Computed values

| crystal | space group | functional | result |
|---|---|---|---|
| Zr10Sn7 intermetallic | P-31m | r2SCAN | density 7.50 g/cm³; energy above competing phases 4 meV/atom; cohesive energy 5.33 eV/atom; states at Fermi level 0.55 per eV per atom |
| AlSi31O64 | C2 | HSE06 | computed band gap 0.69 eV |